At the DFT (r2SCAN) level, tetragonal LaCu2Sb2 [P4/nmm, no. 129] shows a shear modulus G of 26 GPa and an E-modulus of 71 GPa.
According to DFT (r2SCAN), tetragonal Gd2Pd2In [P4/mbm, no. 127] has a shear modulus G of 34 GPa and an E-modulus of 91 GPa.
At the r2SCAN+rVV10 level, orthorhombic BiCoO3 [Pnma, no. 62] shows a shear modulus G of 91 GPa and an E-modulus of 239 GPa.
According to r2SCAN+rVV10, rhombohedral WAl15Sb12As4 [R3m, no. 160] has a shear modulus G of 30 GPa and an E-modulus of 77 GPa.
According to DFT (r2SCAN), orthorhombic Ti3Al7 [Cmmm, no. 65] has a shear modulus G of 85 GPa and an E-modulus of 204 GPa.
According to DFT (r2SCAN), Li3Ni4Ga2 [P-3m1] has a shear modulus G of 62 GPa and an E-modulus of 156 GPa.
At the DFT (r2SCAN) level, tetragonal HoTi2Al4 [I4/mmm, no. 139] shows a shear modulus G of 70 GPa and an E-modulus of 171 GPa.
At the DFT (r2SCAN) level, Ba2ThO4 [Pbca] shows a shear modulus G of 33 GPa and an E-modulus of 90 GPa.
At the DFT (r2SCAN) level, rhombohedral CsIO3 [R3m, no. 160] shows a shear modulus G of 14 GPa and an E-modulus of 36 GPa.
At the r2SCAN+D4 level, rhombohedral AlGeTe [R-3m, no. 166] shows a shear modulus G of 20 GPa and an E-modulus of 48 GPa.
According to DFT (r2SCAN), monoclinic Hf2TaC2 [C2/c, no. 15] has a shear modulus G of 138 GPa and an E-modulus of 339 GPa.
According to DFT (r2SCAN), tetragonal Ti2Co5BeB2 [P4/mbm, no. 127] has a shear modulus G of 140 GPa and an E-modulus of 346 GPa.
According to r2SCAN+rVV10, orthorhombic Mg2TaN3 [Cmc21, no. 36] has a shear modulus G of 55 GPa and an E-modulus of 145 GPa.
At the r2SCAN+rVV10 level, monoclinic Sr3WO6 [P21/c, no. 14] shows a shear modulus G of 55 GPa and an E-modulus of 143 GPa.
At the r2SCAN+rVV10 level, rhombohedral Li5Ca2Zn12 [R-3m, no. 166] shows a shear modulus G of 34 GPa and an E-modulus of 85 GPa.
At the DFT (r2SCAN) level, orthorhombic Th2Ir4Ga3 [Cmce, no. 64] shows a shear modulus G of 61 GPa and an E-modulus of 164 GPa.
According to DFT (r2SCAN), monoclinic Tb(SO3)F [P21/m, no. 11] has a shear modulus G of 25 GPa and an E-modulus of 67 GPa.
According to r2SCAN+rVV10, orthorhombic Ca2CdBi2 [Cmc21, no. 36] has a shear modulus G of 22 GPa and an E-modulus of 54 GPa.
According to r2SCAN+rVV10, C6H18B10O2 [P-1] has a shear modulus G of 7 GPa and an E-modulus of 17 GPa.
According to DFT (r2SCAN), orthorhombic CaSc7Hf16N16 [Fmmm, no. 69] has a shear modulus G of 106 GPa and an E-modulus of 263 GPa.
At the DFT (r2SCAN) level, MnRuSn4 [I422] shows a shear modulus G of 60 GPa and an E-modulus of 149 GPa.
At the r2SCAN+rVV10 level, tetragonal In4GeSb2Te [I-42m, no. 121] shows a shear modulus G of 21 GPa and an E-modulus of 56 GPa.
According to DFT (r2SCAN), olivine-type Ca2GeS4 has a shear modulus G of 20 GPa and an E-modulus of 52 GPa.
According to DFT (LDA), monoclinic ZrNb5C4 [C2/m, no. 12] has a shear modulus G of 118 GPa and an E-modulus of 304 GPa.
At the DFT (r2SCAN) level, monoclinic Ti7GeO16 [Pc, no. 7] shows a shear modulus G of 98 GPa and an E-modulus of 259 GPa.
According to r2SCAN+rVV10, TiTe [P63/mmc] has a shear modulus G of 49 GPa and an E-modulus of 116 GPa.
According to DFT-PBEsol, orthorhombic Nb4As3 [Cmcm, no. 63] has a shear modulus G of 86 GPa and an E-modulus of 223 GPa.
According to r2SCAN+rVV10, orthorhombic GeSeCl2 [Pnna, no. 52] has a shear modulus G of 5 GPa and an E-modulus of 12 GPa.
At the DFT (r2SCAN) level, LaSi2 [P6/mmm] shows a shear modulus G of 23 GPa and an E-modulus of 64 GPa.
According to r2SCAN+rVV10, trigonal SrAlSnH [P3m1, no. 156] has a shear modulus G of 36 GPa and an E-modulus of 85 GPa.
At the DFT (r2SCAN) level, Ba2SrTeO6 [Fm-3m] shows a shear modulus G of 54 GPa and an E-modulus of 139 GPa.
At the r2SCAN+rVV10 level, monoclinic Na2ReO3 [P21/m, no. 11] shows a shear modulus G of 82 GPa and an E-modulus of 202 GPa.